{"compound": "amorphous oxide with a metal composition of In:Ga:Zn = 1:3:6", "system": "O atom (neighbours Zn at 1.86 Å (which has 3 O), Ga at 1.89 Å (4 O), Zn at 1.95 Å (3 O), Zn at 2.17 Å (3 O); 2.7 Å from the defect) at an O vacancy (charge 0; the missing O was bonded to 1 Ga and 2 Zn; nearest metals Zn at 1.6 Å, Ga at 1.6 Å, Zn at 2.2 Å, Zn at 2.6 Å and Ga at 3.3 Å), broadened by 1 eV, energy scale aligned to the experimental peak of ZnO", "method": "LAK with a full core hole on r2SCAN geometries", "remark": "such values missed their lab check; a learned potential made the glass", "O K-edge onset energy (σ = 0.25 Mb) [eV]": 532.33, "centre of gravity of the oxygen K-edge X-ray absorption spectrum over 528–548 eV [eV]": 539.03, "position of the 1st of 2 absorption peaks at the O K edge [eV]": 534.9, "O K-edge XAS peak position (peak 2 of 2) [eV]": 543.9}
{"compound": "gas-phase ligand-exchange reaction Nb(CH3)3Cl2 + Si2H6 → NbH(CH3)2Cl2 + CH3SiH2SiH3", "method": "PW6B95-D3(BJ)//ωB97X-D3(BJ)", "remark": "not checked against measurements", "activation enthalpy at 298 K relative to the separated reactants on the singlet surface [kJ/mol]": 95.7}
{"compound": "fluorine incorporated substitutionally at one lattice site 1.9 Å into ferromagnetic cobalt from its (0001) surface", "method": "rev-vdW-DF2", "F z-coordinate relative to the top atoms of the clean slab (positive towards vacuum) [Å]": -1.38, "F displacement from the ideal lattice site [Å]": 0.56, "shortest F–Co distance [Å]": 2.08, "Bader charge of the fluorine atom [e]": -0.71, "change in the slab's magnetic moment [μB]": -0.5, "largest atomic displacement in the host lattice [Å]": 0.10}
{"compound": "amorphous SiO2 surface at a coverage of 4.1 OH per nm²", "system": "C atom (in a molecule with no bond to the surface; bonded to 2 H, C and P) of intact adsorbed BuPO3H2, surface concentration Γ = 0.69 nm⁻²", "method": "PBEsol ΔSCF on r2SCAN+rVV10 geometries", "remark": "its lab check passed, but had no case like this; one small patch, and a learned potential made the glass; the surface is metastable, as it has a lower form", "carbon 1s ionisation energy referred to the adsorbate-free surface's vacuum level after calibration against a single measured line [eV]": 290.45}